Simulation summary

crystal  space group  functional  remark  result
Sc₃Mg₃IrGe₂  P6̄2m, No. 189  r2SCAN meta-GGA  -  occupation n_3d per Sc atom 1.9; mean energy of the filled scandium 3d states measured from the Fermi level -1.69 eV; occupation n_5d per Ir atom 8.5; mean energy of the filled iridium 5d states measured from the Fermi level -2.30 eV; occupation n_4s per Ge atom 1.5; mean energy of the filled germanium 4s states measured from the Fermi level -8.63 eV
BaCa₄Au₄  P4₂/n, No. 86  r2SCAN meta-GGA  -  N_5d(EF) of Ba in states/(eV·Ba atom) 1.22; N_3d(EF) of Ca in states/(eV·Ca atom) 0.51; N_5d(EF) of Au in states/(eV·Au atom) 0.040
CsSrNbS₄  P2₁/m, No. 11  r²SCAN+rVV10  elastically unstable  elastic constant C46 -4.5 GPa
Mn4Pd5Pt4  I4/m  r2SCAN meta-GGA  -  N_3d(EF) of Mn in states/(eV·Mn atom) 0.19; N_4d(EF) of Pd in states/(eV·Pd atom) 0.58; N_5d(EF) of Pt in states/(eV·Pt atom) 0.66
Pd₅GeAs  P4/mmm, No. 123  r2SCAN meta-GGA  -  average interband ε₂ between 800 and 2500 nm 35
MnPd₆Cu₅  Cmmm, No. 65  r2SCAN meta-GGA  -  atomic volume 13.5 Å^3/atom
MgZnO₂  P3m1, No. 156  r2SCAN meta-GGA  -  occupation n_3d per Zn atom 9.9; barycentre of the filled part of the Zn 3d band referenced to the valence band edge Ev -4.64 eV; occupation n_2p per O atom 5.4; barycentre of the filled part of the O 2p band referenced to the valence band edge Ev -2.18 eV
La₂Au₃GaAl₄  P4̄m2, No. 115  r2SCAN meta-GGA  -  reflectivity (450 nm) 51 %; reflectivity (550 nm) 52 %; reflectivity (633 nm) 51 %; reflectivity (650 nm) 52 %
SrIr₂GaGe  P4/nmm, No. 129  r2SCAN meta-GGA  -  reflectivity (450 nm) 52 %; reflectivity (550 nm) 52 %; reflectivity (633 nm) 55 %; reflectivity (650 nm) 55 %
RhGaSn  F4̄3m, No. 216  r2SCAN meta-GGA  -  mean Bader effective charge QB of Rh -1.05 e; mean Bader effective charge QB of Ga 0.44 e; mean Bader effective charge QB of Sn 0.61 e
PdGaSn  F4̄3m, No. 216  r2SCAN meta-GGA  -  L* 83; a* value -1; yellowness (b*) -9; C*ab 9
C₁₅H₈OCl₄  P1, No. 1  r²SCAN+rVV10  -  occupation n_2p per C atom 2.7; barycentre of the filled part of the C 2p band referenced to the valence band edge Ev -5.02 eV; occupation n_1s per H atom 0.7; barycentre of the filled part of the H 1s band referenced to the valence band edge Ev -5.83 eV; occupation n_2p per O atom 4.6; barycentre of the filled part of the O 2p band referenced to the valence band edge Ev -3.23 eV
Cs2AgHgBr5  Cmc21  r²SCAN+rVV10  -  occupation n_5p per Cs atom 6.0; barycentre of the filled part of the Cs 5p band referenced to the valence band edge Ev -6.96 eV; occupation n_4d per Ag atom 9.9; barycentre of the filled part of the Ag 4d band referenced to the valence band edge Ev -1.92 eV; occupation n_5d per Hg atom 10; barycentre of the filled part of the Hg 5d band referenced to the valence band edge Ev -5.83 eV
Sc₃Ru₂  P4/mmm, No. 123  r2SCAN meta-GGA  -  distance between the nearest scandium and ruthenium atoms 2.68 angstrom; shortest Sc–Sc distance 3.10 angstrom
Hf3VS8  C2/m  r²SCAN+rVV10  -  d ln M/d ln V -0.09; modulus of hydrostatic compression 29.0 GPa
Li3Tb2DyS6  C2/m  r2SCAN meta-GGA  -  hole effective mass perpendicular to the ab plane 0.45 m0; mh* (∥ a) 2.2 m0; effective mass of holes in the b direction 2.2 m0
Nb₁₀Si₆C  P3̄1m, No. 162  r2SCAN meta-GGA  -  mean atoms-in-molecules (AIM) basin volume for Nb 14.3 Å^3; mean atoms-in-molecules (AIM) basin volume for Si 17.6 Å^3; mean atoms-in-molecules (AIM) basin volume for C 11.4 Å^3
Ag3Br4  I41/amd  r²SCAN+rVV10  -  L* 35; a* value 7; yellowness (b*) -4; C*ab 8
InSnO₂  R3̄m, No. 166  r2SCAN meta-GGA  -  occupation n_5p per Sn atom 1.8; mean energy of the filled tin 5p states measured from the Fermi level -3.77 eV; occupation n_2p per O atom 4.9; mean energy of the filled oxygen 2p states measured from the Fermi level -4.32 eV
RbGeF₅  P4/mmm, No. 123  r2SCAN meta-GGA  -  EFG tensor eigenvalue Vzz for Rb -0.50 ×10²¹ V/m²; electric field gradient asymmetry η at the rubidium nucleus 0.00; absolute value of the nuclear quadrupole coupling constant of rubidium 1.61 MHz; Rb NQR frequency ν_NQR (highest line) 0.804 MHz; EFG tensor eigenvalue Vzz for Ge 16.0 ×10²¹ V/m²; electric field gradient asymmetry η at the germanium nucleus 0.00
TlGd(SeO4)2  P-3m1  r2SCAN meta-GGA  -  basal-plane hole effective mass 14 m0; mh* along c 9.8 m0
Sn₄AsTeSe₂  P2/m, No. 10  r²SCAN+rVV10  -  N_5s(EF) of Sn in states/(eV·Sn atom) 0.15; N_5p(EF) of Sn in states/(eV·Sn atom) 0.17; N_4s(EF) of As in states/(eV·As atom) 0.021; N_4p(EF) of As in states/(eV·As atom) 0.43; N_5s(EF) of Te in states/(eV·Te atom) 0.013; N_5p(EF) of Te in states/(eV·Te atom) 0.21
K₂ScP₂S₇  P1̄, No. 2  r²SCAN+rVV10  -  electron effective mass along a direction 5° from [101] 1.0 m0; electron effective mass along a direction 29° from [111̄] 2.9 m0; effective electron mass at 7° to the b* axis 17 m0
WMoSe₄  P6̄m2, No. 187  r²SCAN+rVV10  -  mean Bader effective charge QB of W 1.17 e; mean Bader effective charge QB of Mo 1.06 e; mean Bader effective charge QB of Se -0.56 e